First-principles data

1. wurtzite GaN in P63mc, (10-10) surface, 13.8 Å film: MACE-MPA-0+D3(BJ) (machine-learned potential) surface energy 1.90 J/m²